Within r2SCAN+rVV10, SiH2(NHtBu)2 adsorbed on Ge(100)-(2×1), with one OH and one H on each dimer, and every OH on the same side of the row (coverage 0.39 per nm², intact) (remark: at best metastable, as a reacted form is lower in r2SCAN+rVV10) is found to have a surface distortion energy of 0.08 eV, an energy cost of distorting the adsorbate from its free geometry to its adsorbed geometry of 0.12 eV, an interaction energy of the deformed adsorbate and surface of -1.18 eV and an E_ads,nl (nonlocal dispersion part of the adsorption energy) of -0.47 eV.

Sn(NMe2)4 adsorbed on bare monoclinic HfO2(001) (coverage 0.95 per nm², intact) was studied in r2SCAN+rVV10 (remark: the clean slab may have lower forms), where its surface distortion energy equals 1.20 eV, its energy cost of distorting the adsorbate from its free geometry to its adsorbed geometry equals 1.94 eV, its interaction energy of the deformed adsorbate and surface equals -7.56 eV and its E_ads,nl (nonlocal dispersion part of the adsorption energy) equals -1.11 eV.

Within r2SCAN+rVV10, MgCp2 adsorbed on bare InP(110) (coverage 0.68 per nm², intact) (remark: partly dissociated, with a bond stretched by over 18%) is found to have a surface distortion energy of 0.43 eV, an energy cost of distorting the adsorbate from its free geometry to its adsorbed geometry of 1.57 eV, an interaction energy of the deformed adsorbate and surface of -3.18 eV and an E_ads,nl (nonlocal dispersion part of the adsorption energy) of -0.52 eV.

Within r2SCAN+rVV10, O2 adsorbed on GaAs(110), with one OH on each top Ga and one H on each top As (coverage 0.74 per nm², intact) (remark: the surface is metastable, as it has a lower form; a bond of the surface opens) is found to have a surface distortion energy of 3.26 eV, an energy cost of distorting the adsorbate from its free geometry to its adsorbed geometry of 1.59 eV, an interaction energy of the deformed adsorbate and surface of -5.40 eV, an E_ads,nl (nonlocal dispersion part of the adsorption energy) of -0.21 eV, a zero-point energy change upon adsorption (ΔZPE) of 0.06 eV and a highest harmonic wavenumber of the adsorbate of 865 1/cm.

SiMe4 adsorbed on bare MgO(100) (coverage 0.71 per nm², intact) was studied in r2SCAN+rVV10, where its surface distortion energy equals 0.01 eV, its energy cost of distorting the adsorbate from its free geometry to its adsorbed geometry equals 0.01 eV, its interaction energy of the deformed adsorbate and surface equals -0.44 eV and its E_ads,nl (nonlocal dispersion part of the adsorption energy) equals -0.25 eV.

atomic N adsorbed on hydroxylated monoclinic ZrO2(-111), with 2.3 terminal OH, 2.3 bridging OH and 2.3 H2O per nm² (coverage 0.75 per nm²) was studied in r2SCAN+rVV10 (remark: at best metastable, as a reacted form is lower in r2SCAN+rVV10; a bond of the surface opens), where its surface distortion energy equals 3.19 eV, its interaction energy of the deformed adsorbate and surface equals -4.71 eV, its E_ads,nl (nonlocal dispersion part of the adsorption energy) equals -0.09 eV, its zero-point energy change upon adsorption (ΔZPE) equals 0.10 eV and its highest harmonic wavenumber of the adsorbate equals 1236 1/cm.

Within r2SCAN+rVV10, Hf(NMe2)4 adsorbed on GaN(0001), with three Cl for every four top Ga atoms (coverage 0.95 per nm², intact) (remark: the gap nearly closes, so it's sensitive to the cell and method; the slab has an unscreened polarization field) is found to have a surface distortion energy of 0.06 eV, an energy cost of distorting the adsorbate from its free geometry to its adsorbed geometry of 0.06 eV, an interaction energy of the deformed adsorbate and surface of -0.81 eV and an E_ads,nl (nonlocal dispersion part of the adsorption energy) of -0.60 eV.

RuCp2 adsorbed on α-cristobalite SiO2(101) with 4.9 Cl per nm² (coverage 0.61 per nm², intact) was studied in r2SCAN+rVV10, where its surface distortion energy equals 0.02 eV, its energy cost of distorting the adsorbate from its free geometry to its adsorbed geometry equals 0.00 eV, its interaction energy of the deformed adsorbate and surface equals -0.49 eV and its E_ads,nl (nonlocal dispersion part of the adsorption energy) equals -0.39 eV.

PH₃ on clean Ru(101̄0) (coverage 1.09 per nm², intact) was studied in r2SCAN+rVV10 (remark: at best metastable, as a reacted form is lower in r2SCAN+rVV10), where its surface distortion energy equals 0.03 eV, its energy cost of distorting the adsorbate from its free geometry to its adsorbed geometry equals 0.04 eV, its interaction energy of the deformed adsorbate and surface equals -1.99 eV, its E_ads,nl (nonlocal dispersion part of the adsorption energy) equals -0.24 eV, its zero-point energy change upon adsorption (ΔZPE) equals 0.08 eV and its highest harmonic wavenumber of the adsorbate equals 2391 1/cm.

AlMe2(OiPr) adsorbed on fluorinated anatase TiO2(101), with 5.2 terminal F and 5.2 bridging F per nm² (coverage 0.86 per nm², intact) was studied in r2SCAN+rVV10, where its surface distortion energy equals 1.92 eV, its energy cost of distorting the adsorbate from its free geometry to its adsorbed geometry equals 0.80 eV, its interaction energy of the deformed adsorbate and surface equals -4.40 eV and its E_ads,nl (nonlocal dispersion part of the adsorption energy) equals -0.49 eV.

CO on clean RuO₂(110) (coverage 0.85 per nm², intact) was studied in r2SCAN+rVV10 (remark: the slab's magnetism is unchecked; the slab's magnetism is probably much exaggerated), where its surface distortion energy equals 0.50 eV, its energy cost of distorting the adsorbate from its free geometry to its adsorbed geometry equals 0.01 eV, its interaction energy of the deformed adsorbate and surface equals -2.23 eV, its E_ads,nl (nonlocal dispersion part of the adsorption energy) equals -0.16 eV, its zero-point energy change upon adsorption (ΔZPE) equals 0.09 eV and its highest harmonic wavenumber of the adsorbate equals 2067 1/cm.

Within r2SCAN+rVV10, pyridine adsorbed on Si(100)-(2×1), with one Br on each dimer atom (coverage 0.85 per nm², intact) is found to have a surface distortion energy of 0.00 eV, an energy cost of distorting the adsorbate from its free geometry to its adsorbed geometry of 0.00 eV, an interaction energy of the deformed adsorbate and surface of -0.35 eV and an E_ads,nl (nonlocal dispersion part of the adsorption energy) of -0.22 eV.

BF₃ on clean Pt(111) (coverage 0.94 per nm², intact) was studied in r2SCAN+rVV10, where its surface distortion energy equals 0.00 eV, its energy cost of distorting the adsorbate from its free geometry to its adsorbed geometry equals 0.01 eV, its interaction energy of the deformed adsorbate and surface equals -0.35 eV, its E_ads,nl (nonlocal dispersion part of the adsorption energy) equals -0.21 eV, its zero-point energy change upon adsorption (ΔZPE) equals 0.00 eV and its highest harmonic wavenumber of the adsorbate equals 1430 1/cm.